Q: What does r²SCAN+rVV10 give for a Mn-on-Ru substitution (Mn_Ru) in ScHfRuNi (F-43m, No. 216) (substitution level 1/8)?
A: The substitutional energy is 1.68 eV.

Task: estimate the mBEEF result for a Cu-on-Li substitution (Cu_Li) (site 1 of 2) in Li3HTeO4 (P21/m, No. 11) (substitution level 1/12) (remark: doubtful: it includes the strain energy of another functional's geometry).
Answer: substitutional energy 3.58 eV

Task: estimate the r2SCAN meta-GGA result for a Re-on-W substitution (Re_W) (next to 8 V and 6 W) in TaV2W3 (P4/mmm, No. 123) (substitution level 1/12).
Answer: substitutional energy -0.84 eV

Q: What does AM05 give for Si substituting for Ge (site 2 of 3) in Sn2Ge3 (C2/m) (1 in 18) (remark: doubtful: it includes the strain energy of another functional's geometry)?
A: The substitutional energy is 0.22 eV.

Q: What does r²SCAN+rVV10 give for a Pt-on-Ru substitution (Pt_Ru) (4-fold site) in Y3Ru3Ga8 (C2/m, No. 12) (substitution level 1/6)?
A: The substitutional energy is -1.41 eV.

Q: What does HSE06 hybrid DFT give for a Br-on-S substitution (Br_S) in Cu2HgSnS2Se2 (C2, No. 5) (substitution level 1/8)?
A: The substitutional energy is 0.72 eV.

Q: What does DFT (PBEsol) give for W substituting for Ta in TaNb2AlB8 (P6/mmm) (1 in 4)?
A: The substitutional energy is 1.68 eV.

Task: estimate the PET-OMat-S (machine-learned potential) result for an I-on-Te substitution (I_Te) (site 1 of 2) in Y6ZnTe3S2 (C2/m, No. 12) (substitution level 1/9).
Answer: substitutional energy 0.92 eV